First-principles data

According to LDA, VPt2S6 [P-3m1] (at 8 GPa) has a density of states within about 0.2 eV of the Fermi level of 0.341 states/eV per atom, a spin polarisation near the Fermi level of 43.46 %, a largest spin moment on one atom of 1.098 μB, a magnetocrystalline anisotropy (positive for an easy axis) of 0.018 meV/atom, a magnetocrystalline anisotropy per volume (positive for an easy axis) of 0.178 MJ/m³ and an orbital moment of the most magnetic element of -0.025 μB.
According to MS-PBEl, ordered Ba₀.₅Sr₀.₅RuO₃ [Imm2, no. 44] has a density of states within about 0.2 eV of the Fermi level of 0.244 states/eV per atom, a spin polarisation near the Fermi level of -86.31 % and a largest spin moment on one atom of 1.375 μB.